Computed values

| crystal | method | remark | computed Tauc gap [eV] | index of refraction (n) for 633 nm light |
|---|---|---|---|---|
| amorphous silicon aluminum oxide (Si0.68Al0.32O1.84) | r2SCAN with HSE06's shift | a learned potential made the glass | 6.57 | 1.496 |
| amorphous tin aluminum tungsten oxide (Sn0.59Al0.22W0.19O2.08) | r2SCAN with HSE06's shift | a learned potential made the glass | 3.60 | 1.977 |
| a-LaHfON (25 at.% La, 13.4 at.% Hf, 56 at.% O and 5.5 at.% N) | r2SCAN with HSE06's shift | a learned potential made the glass | 3.96 | 2.136 |
| amorphous hafnium tantalum aluminum oxide (Hf0.53Ta0.36Al0.11O2.125) | r2SCAN with HSE06's shift | a learned potential made the glass | 4.87 | 2.055 |
| a-Y-Hf-O (cation ratio Y:Hf = 90:10) | r2SCAN with HSE06's shift | a learned potential made the glass | 5.34 | 1.996 |
| amorphous tin silicon tungsten zinc oxide (Sn0.46Si0.21W0.18Zn0.15O2.03) | r2SCAN with HSE06's shift | a learned potential made the glass | 3.82 | 1.908 |
| amorphous bismuth lead oxide (Bi0.5Pb0.5O1.25) | r2SCAN with HSE06's shift | a learned potential made the glass | 2.85 | 2.334 |
| amorphous Si70Mg30 oxynitride with 34% N | r2SCAN with HSE06's shift | a learned potential made the glass | 5.25 | 1.705 |